CH2CHCHO adsorbed on Ru(0001) by optB88-vdW//rev-vdW-DF2 (remark: the same calculation in rev-vdW-DF2 missed its lab check) -> adsorption energy ΔE_ads (exothermic negative) -2.28 eV, formation energy referenced to gas-phase CH4, H2O and H2 2.21 eV